Calculated properties

tetragonal Y-Sc-Al compound Y3ScAl4 (101) (space group P4/mmm) (outermost layer Al, subsurface Y and Al) was studied in r2SCAN meta-GGA, where its work function equals 3.5 eV. The (001) surface of La5Ti2O12 (space group C2/m) (ending in LaO2 over 2 O) was studied in r2SCAN meta-GGA, where its work function equals 5.5 eV. Within r2SCAN+rVV10, the (001) surface plane of monoclinic BaSb2 (barium antimonide) (space group P21/m) (outermost layer Sb, subsurface Ba) is found to have a work function of 3.1 eV. rhombohedral Y-Rh-Ir compound Y4RhIr2 (01-12) (space group R-3m) (outermost layer 2 Y, subsurface 2 Ir) was studied in r2SCAN meta-GGA, where its work function equals 2.6 eV.